Computed values

substitutional Al on Ta sites at the (10-12) twin boundary of WC-type TaN, Ta substitutional site, 1.8 Å off the boundary plane, 1 solute/0.69 nm²; r²SCAN (remark: not checked against measurements); segregation energy from a substitutional site in bulk TaN (negative if bound) -0.31 eV